With rev-vdW-DF2, we obtain for the dissociation of adsorbed CH3C(CH2)CH3 into adsorbed CH3C(CH2)CH2 and H on the Al/Ru-terminated RuAl(110) surface a dTS(C-H), breaking bond of 1.39 angstrom, a TS imaginary mode frequency with a frozen slab (absolute value) of 547 1/cm, a net QTAIM charge on the adsorbate in the transition state of -0.31 e and a zero-point energy correction to the forward activation energy of -0.11 eV.
With r2SCAN, we obtain for a Ge–vacancy defect pair (Ge_{Y}–V_{O}) in cubic yttria (No. 206) (charge -3, on the Y site with 6 O at 2.25 to 2.33 Å, atom: Ge with 1 O at 1.94 Å and 2 Y at 2.81 to 2.88 Å, part of the defect) a net Bader charge on Ge in the ground state of -0.98 e.
Calculations on single-layer ZrSe2 stacked on polar single-layer Al2Se3 with the α-In2Se3 structure (1×1 top layer, 1×1 polar bottom layer strained to fit, its intrinsic dipole pointing to ZrSe2 above its fourfold side) with rev-vdW-DF2 with spin-orbit coupling (remark: not checked against measurements; rough, as the gap is nearly or fully closed) yield an energy of the valence band top at the Gamma point measured from the vacuum level above of -5.330 eV, a projected weight of the highest-energy valence band state on layer 1 from the bottom of 100 %, a projected weight of the highest-energy valence band state on layer 2 from the bottom of 0.00 %, a CB edge position (M point) vs. top vacuum level of -5.359 eV, a CBM weight on layer 1 from the bottom of 1 % and a CBM weight on layer 2 from the bottom of 99 %.
With r2SCAN, we obtain for an added Co atom in a-ZrO2 (in the +3 charge state, mean over the most stable site of each cell) (remark: a learned potential made the glass) a Co Bader charge of 1.56 e and a total magnetisation of 2.7 Bohr magnetons.
Calculations on the elementary step HCOOH(ad) → COOH(ad) + H(ad) on acac-modified Ir(211) (ligand density 1.6 nm⁻²) (1.82 nm² cell, acac: acetylacetonate) with harmonic transition-state theory on r2SCAN+rVV10//rev-vdW-DF2 (remark: the same calculation in rev-vdW-DF2 missed its lab check on clean surfaces' barriers; the layer has a lower arrangement that the search missed; counts from the reactant's rearranged layer; the top may be too high, as its layer is in a higher form than the reactant's; the search may have missed a lower arrangement of the layer; any barrier to entering the layer is left out) yield a log10 of the reactive sticking coefficient at 300 °C, neglecting site blocking by the layer of 0.0.
With HSE06 ΔSCF on r2SCAN+rVV10 geometries, we obtain for a Cl atom (bonded to B, and to Zn of the surface; one of 2 alike) of intact adsorbed BCl3 on hydroxyl-covered wurtzite-type ZnO(0001) bearing 5.6 bridge-bonded OH groups per square nanometer (surface coverage 0.92 nm⁻²) (remark: not checked against measurements; the slab has an unscreened polarization field; at best metastable, as a reacted form is lower; a bond of the surface opens) a Cl 2p3/2 binding energy minus that of Cl bonded to B in gaseous BCl3 of -5.24 eV.
With PBEsol, we obtain for the band of the Ge-O stretch of OH bonded to Ge (2 modes per cell) at the reacting site after the step O-H* + MoO2Cl2 → O-MoO2Cl* + HCl on 2×1-reconstructed (100) face of germanium with each row consisting of identically oriented OH–Ge–Ge–H dimers (cell covering 1.3 square nanometres) (remark: the product may have lower forms) an intensity-weighted band center in the harmonic approximation of 591 1/cm.
Calculations on F incorporated on the C sublattice paired with vanadium incorporated on the Si sublattice in 4H-silicon carbide (4H polytype, charge +1, spin 3/2, on the hexagonal site of C and the quasi-cubic site of Si, about C1 symmetry, nucleus: V with 3 C at 2.00 to 2.04 Å and 1 F at 2.05 Å, part of the defect and with the most spin) with PBEsol on HSE06 geometries (remark: not checked against measurements; this charge is never the stable one; a state with opposed spins is lower; the ground state is unsure; the sign means little, as η is near 1) yield a ⁵¹V nuclear quadrupole coupling constant (NQCC) of -5.39 MHz.
With one-shot HSE06 on r2SCAN+rVV10 orbitals and geometries, we obtain for a freestanding (110)-oriented nonpolar Pbcn Hf0.5Zr0.5O2 thin film with a thickness of 4 cation layers (indexed with a = 5.0 Å, b = 5.7 Å, c = 5.2 Å, alternating Hf/Zr layers, coverage of 2 H2O per 39 Å² surface cell on each side) (remark: not checked against measurements) a total energy referenced to the bulk monoclinic (P21/c) crystal and isolated H2O molecules at T = 0 K of 82.8 meV per cation and an energy of the parent bulk crystal relative to the bulk monoclinic (P21/c) phase of 82.6 meV per cation.
Calculations on Hf0.5Zr0.5O2 (polar orthorhombic Pca2₁) doped with Sr on 3.12% of the cation sublattice and charge-balanced by vacancies on 1.56% of O sites ((001) epitaxial film, biaxial strain of -1%, alloy modelled by one Zr16Hf15SrO63 SQS, spatially uniform switching via a tetragonal structure) with HSE06 on r2SCAN+rVV10 geometries yield a computed electronic band gap (at the transition state) of 5.45 eV.
Calculations on the reaction NH2* + HCOOH → O2CH* + NH3 (surface group's replacement) on GaN(10-10) surface with one NH2 bonded to each topmost Ga atom and one H to each topmost N atom (calculated in a cell of 0.99 square nanometers) with HSE06-D3(BJ)//r2SCAN+rVV10 (remark: the saddle covers only a later part of the step) yield a computed transition-state bandgap of the thin slab with surface states included of 3.58 eV.
Calculations on SiClI2 adsorbed on Ni/Si-terminated NiSi(010) (axes b < a < c) with rev-vdW-DF2 (remark: this method missed its lab check) yield a ΔE_form (ref. HCl(g), SiH4(g), HI(g), H2(g)) of -3.74 eV.
With PBEsol ΔSCF on r2SCAN+rVV10 geometries, we obtain for a C atom (in CH3; bonded to 3 H, and to 3 Ta of the surface; one of 2 alike) of reacted InMe3 (split into CH3In (on Ta) and 2 × CH3 (on Ta)) on adsorbate-free Ta (110) facet (surface coverage 0.81 nm⁻²) (remark: its lab check passed, but had no case like this; other products may be lower) a C 1s BE (vs. EF, one-point calibration to experiment) of 284.26 eV.
With HSE06, we obtain for Ga on Ge's site next to Ga on Ge's site in rutile GeO2 (P42/mnm) (charge 0, spin 1, about Cs symmetry, nucleus: O with 2 Ge at 1.86 to 1.87 Å and 1 Ga at 1.94 Å, 2.71 Å from the atom with the most spin, mean of 2 alike) a net p-electron spin within the atom's projector augmented-wave sphere of 0.029 electrons.
With r2SCAN+rVV10, we obtain for the band of the Si-O stretch of OH bonded to Si (mixed with the bend of OH bonded to Si; motion of the slab's own bonds; 9 modes per cell) at the reacting site before the step O-H* + Hf(OMe)4 → O-Hf(OMe)3* + MeOH on α-cristobalite SiO2(101) with 4.9 single silanols per nm² (1.6 nm² cell) a mean bond distance of the stretching bonds of 1.630 angstrom, a k∥ (Cartesian, interatomic, along the bond) of 26.3 eV/Å² and a portion of the band attributable to the stated motion of 54 %.
With r2SCAN on HSE06 geometries, we obtain for Ir incorporated on the Zr sublattice (Ir_{Zr}) in monoclinic zirconium dioxide (charge -2, spin 1/2, about C1 symmetry, nucleus: O with 3 Zr at 2.05 to 2.14 Å, 3.11 Å from the atom with the most spin) (remark: this charge is never the stable one; in a test radical the isotropic part was over 25% off the all-electron value) an isotropic hyperfine interaction with the oxygen-17 nucleus of -3.36 MHz and an A_dip(¹⁷O) (A∥ = A_iso + 2A_dip) of -0.93 MHz.
Calculations on one impact of a neutral 25 eV H atom on bare Ru(0001) (incident along the normal, on a line that passes 0.77 Å from Ru at the top and 1.30 Å from Ru 2.0 Å below the top, slab at 0 K) with r2SCAN molecular dynamics (remark: not checked against measurements; one trajectory, not a mean; leaves out the loss to the electrons, which may be larger) yield a number of slab bonds that remain broken of 0.00.
With harmonic transition-state theory on optB88-vdW//rev-vdW-DF2, we obtain for the reaction Ni(iPr-dad)2* → Ni(CH3CH(CH3)NCHCHNC(CH3)CH3)(iPr-dad)* + H* on Al/Ni-terminated NiAl(110) precovered with 8.5 H per nm² (1.64 nm² cell, iPr-dad: 1,4-diisopropyl-1,4-diazabutadiene) (remark: the same calculation in rev-vdW-DF2 missed its lab check on clean surfaces' barriers; may be too fast, as any rise to the separated fragments isn't counted) a log₁₀ of the forward rate constant kf (s⁻¹) at 200 °C of 4.7, a log₁₀ of the forward rate constant kf (s⁻¹) at 300 °C of 6.0 and a log₁₀ of the forward rate constant kf (s⁻¹) at 400 °C of 6.9.
Calculations on Y:HfO2 in the antipolar Pbca phase, 6.25 cation% Y, with compensating V_O on 1.56% of O sites (epitaxially strained to the (111) plane of the polar phase at +2% biaxial strain, in its own lowest-energy orientation, single Hf30Y2O63 SQS) with LDA (remark: not checked against measurements) yield a minimum pseudocubic lattice parameter of 5.044 angstrom, an intermediate pseudo-cubic cell parameter of 5.059 angstrom and a longest pseudocubic lattice parameter of 5.217 angstrom.
Calculations on gaseous InCl2(NiPr2) (name: dichloro(diisopropylamido)indium) with G0W0@ωB97X-D3(BJ)//ωB97X-D3(BJ) (remark: not checked against measurements) yield a binding energy of occupied level 14 counted down from the HOMO, degenerate levels counted once of 14.5 eV, a binding energy of occupied level 15 counted down from the HOMO, degenerate levels counted once of 15.0 eV, a binding energy of occupied level 16 counted down from the HOMO, degenerate levels counted once of 15.4 eV, a binding energy of occupied level 17 counted down from the HOMO, degenerate levels counted once of 16.1 eV, a binding energy of occupied level 18 counted down from the HOMO, degenerate levels counted once of 16.6 eV and a binding energy of occupied level 19 counted down from the HOMO, degenerate levels counted once of 19.0 eV.
With B2GP-PLYP-D3(BJ)//ωB97X-D3(BJ), we obtain for the gas-phase dissociative electron attachment e⁻ + Ti(CH2Ph)Cl3 → TiCl3⁻ + CH2Ph (remark: not checked against measurements; spin-contaminated) a minimum energy thermochemically required for the reaction at 0 K of 0.21 eV.
With r2SCAN, we obtain for Sb on Ti's site in Ti2CN (I41/amd) (an ordered alloy) a net Bader charge of antimony of 2.16 e, a local magnetic moment on Sb of 0 Bohr magnetons, a relaxation volume of 6.8 Å^3, a shortest Sb-C interatomic distance of 2.15 angstrom and a shortest Sb-N interatomic distance of 2.16 angstrom.
Calculations on the second intermediate in the aqueous cleavage of the Si-O bond of SiF3-OSiH3 (a cluster model of SiO2) by NH2OH (by its O) (3 further explicit waters, etchant at 1 mol/L, associative path; at this point: adduct) with B3LYP-D4/C-PCM yield a distance between the central Si and the leaving O of 1.660 angstrom.
Calculations on the gas-phase abstraction Ni(tmeda)Cl2 + OH → Ni(CH3N(CH2)CH2CH2N(CH3)CH3)Cl2 + H2O (tmeda: tetramethylethylenediamine) with transition-state theory with Eckart tunneling on ωB97M-V//ωB97X-D3(BJ) (ωB97X-V for some structures) (remark: not checked against measurements; spin-contaminated) yield a decadic logarithm of the reaction rate constant in cm³ per molecule per second at 100 °C in the high-pressure limit of -19.7, a decadic logarithm of the reaction rate constant in cm³ per molecule per second at 200 °C in the high-pressure limit of -18.6, a decadic logarithm of the reaction rate constant in cm³ per molecule per second at 300 °C in the high-pressure limit of -17.9 and a decadic logarithm of the reaction rate constant in cm³ per molecule per second at 400 °C in the high-pressure limit of -17.3.
Calculations on Cl at a vacancy trap on the Al sublattice of AlTi2N (No. 194) (Cl neighboring 3 Ti, incl. Al vacancy formation, μ_Cl from Cl2(g), μ_Al from pure Al) with PBEsol on rescaled r2SCAN geometries (remark: not checked against measurements) yield a dissolution energy neglecting zero-point vibrations of 1.24 eV and a heat of solution with the ZPE correction calculated in r2SCAN of 1.27 eV.
Calculations on I-for-Ti substitution at one site 4.2 Å below the TiN(100) surface with RPBE on rescaled rev-vdW-DF2 geometries (remark: the same calculation in rev-vdW-DF2 missed its lab check on pure metals) yield an incorporation energy of I in place of Ti (I supplied by gaseous HI minus ½ H2, displaced atom going to crystalline Ti) of 11.58 eV.
Calculations on the band of the rock of BH2 bonded to B (mixed with the wag of H bonded to two B; one mode per cell) at the reacting site after the step Si-H* + B2H6 → Si-B2H5* + H2 on 2×1-reconstructed (100) face of silicon with one hydrogen atom chemisorbed on every dimer atom (cell covering 1.2 square nanometres) with rev-vdW-DF2 (remark: not checked against measurements; the product may have lower forms) yield an IR intensity per cell with the field normal to the surface of 0.2 km/mol.
Calculations on P-doped InGaZnO4 (R3m, 11.1% of Zn sites substituted, 1.4×10²¹ cm⁻³) (crystalline, Ga and Zn in distinct layers, ordered neutral dopants, lattice constants fixed at pristine r2SCAN values, dopant site symmetry m, SOC neglected) with HSE06 on r2SCAN geometries (remark: not checked against measurements; the host is distorted throughout the cell; another form is close in energy, and other methods may prefer it; the valence band edge is ill-defined) yield an Ev(doped) − Ev(undoped) for the lowest sublevel of the split edge of -0.357 eV, a spectral weight of the lowest sublevel of the split valence band edge of 8 %, a ΔE on doping of the 2nd-lowest split VBM level of -0.207 eV, a spectral weight w of the second-lowest-lying state split from the VB edge of 17 %, a ΔE on doping of the third-lowest level into which the VB edge splits of 0.072 eV and a spectral weight of the third-lowest level into which the valence band edge splits of 18 %.
Calculations on an O atom (bonded to 2 In and 2 Zn; 3.81 Å from the defect) at an O vacancy (charge +2; the missing O was bonded to 2 In and 2 Zn; nearest metals Zn at 1.8 Å, Zn at 2.0 Å, In at 2.4 Å, In at 2.4 Å and Ga at 3.1 Å) in amorphous In-Ga-Zn oxide (In:Ga:Zn = 5:1:3) with r2SCAN (remark: such values missed their lab check; a learned potential made the glass; includes a lasting rearrangement of the glass; the sign means little, as η is near 1) yield a ¹⁷O quadrupolar coupling constant C_Q of 2.29 MHz and an asymmetry ηQ of the quadrupole coupling tensor of 0.95.
Calculations on randomly distributed Ir_Co substitutional defects in cobalt disilicide (No. 225) (2.9 defects per 100 lattice sites, i.e. 9% of the Co sublattice) with PBEsol yield a shortest Ir–Ir distance of 3.77 angstrom, a shortest Ir–Co distance of 3.74 angstrom, a shortest Ir–Si distance of 2.41 angstrom, a shortest Co–Co distance of 3.69 angstrom, a shortest Co–Si distance of 2.27 angstrom and a shortest Si–Si distance of 2.50 angstrom.
Calculations on a C atom (in C4F3; bonded to F and C, and to O of the surface; C-F 1.33 Å, C-C 1.46 Å, C-surface O 1.21 Å) of reacted hexafluorobutadiene (split into 3 × F (on La) and C4F3 (on La and O)) on bare hexagonal La2O3(0001) (coverage 0.83 per nm²) with r2SCAN on r2SCAN+rVV10 geometries (remark: other products may be lower; a little less sure, as it converged slowly) yield a Bader charge of C with the core hole (hole charge included) of 0.50 e and a Bader electron gain ΔN of the adsorbate in response to core ionization (overestimates the transferred charge) of 1.12.
Calculations on an O atom (neighbours Ga at 1.93 Å (which has 3 O), In at 2.06 Å (5 O), In at 2.08 Å (4 O); 2.99 Å from the defect) at an O vacancy (charge 0; the missing O was bonded to 1 In, 1 Ga and 1 Zn; nearest metals Ga at 1.7 Å, Zn at 1.8 Å, Zn at 2.6 Å, In at 2.9 Å and Ga at 3.7 Å) in amorphous In-Ga-Zn oxide (In:Ga:Zn = 2:1:2) with LAK ΔSCF on r2SCAN geometries (remark: not checked against measurements; a learned potential made the glass) yield an O 1s XPS binding energy shift vs. the mean over O atoms in the defect-free film of -0.05 eV.